Simulation summary

(100) surface of HfF4 with one extra HfF4 unit, reaction HfCl2* + F* + HCl(g) → HfCl3* + HF(g) at the added Hf atom (originally bonded to 6 F), 1.52 nm² surface cell
functional: HSE06-D3(BJ)//r2SCAN+rVV10
remark: not checked against measurements
reaction energy of ligand uptake: 0.02 eV

beta-Si3N4 (space group P63/m), Ta replacing Si, μ_tot(q = +1) = 0 μB, μ_tot(q = 0) = 1 μB
functional: HISS
remark: this method missed its lab check
donor level (+/0) above E_v: 3.50 eV
donor level (+/0) below E_c: 3.12 eV

clean GaSb(110) surface, reaction Zn (adatom) + Ga (top layer) → Zn (top layer) + Ga (adatom) (an adatom's exchange into the top layer), 1.58 nm² surface cell
functional: transition-state theory on rev-vdW-DF2//r2SCAN+rVV10
remark: not checked against measurements
log10 k (k in s⁻¹) at 400 °C: 6.9
log10 k (k in s⁻¹) at 550 °C: 7.9
log10 k (k in s⁻¹) at 700 °C: 8.7

monoclinic P21/c HfO2 with 6.25% Si substitution on the cation sublattice and 1.56% uncompensated vacancies on the O sublattice, zero external stress, random alloy modelled by one Hf30Si2O63 SQS
functional: r2SCAN+rVV10
remark: not checked against measurements
shortest pseudocubic lattice parameter: 5.091 Å
intermediate-length cell edge in the pseudocubic setting: 5.096 Å
long-axis lattice parameter of the pseudocubic cell: 5.316 Å